## argutite (GeO2), substitutional cobalt on the germanium site (Co_Ge), charge -2, spin 3/2, about D2h symmetry
HSE06 results
net spin on all the Co atoms: 2.72 electrons
net spin on all the Ge atoms: 0.01 electrons
net spin on all the O atoms: 0.27 electrons

## Ge, substitutional cobalt dopant (Co_Ge), experimental lattice constant, charge state -2, S = 3/2, approximately Td symmetry
PBEsol on HSE06 geometries results
net spin on all the Co atoms: 1.72 electrons
net spin on all the Ge atoms: 1.28 electrons